DFT results

When the gas-phase dissociation TaF5(thf)⁻ → TaF4(thf)⁻ (as loosely held pieces) + F (thf: tetrahydrofuran) is calculated with ωB97M-V//ωB97X-D3(BJ) (remark: not checked against measurements), the fragmentation energy at 0 K is 5.45 eV.
We ran ωB97M-V//ωB97X-D3(BJ) on the gas-phase dissociation ZnMe(NC4H8)⁺ → ZnMe⁺ + NC4H8 (ligand: pyrrolidino) (remark: not checked against measurements) and found that its fragmentation energy at 0 K is 3.12 eV.
We ran ωB97M-V//ωB97X-D3(BJ) on the gas-phase dissociation SiFClI⁻ → SiClI⁻ + F (remark: not checked against measurements) and found that its fragmentation energy at 0 K is 6.22 eV.
We ran ωB97M-V//ωB97X-D3(BJ) on the gas-phase dissociation Ge(OMe)4⁻ → Ge(OMe)3 + OCH3⁻ (remark: not checked against measurements) and found that its fragmentation energy at 0 K is 2.35 eV.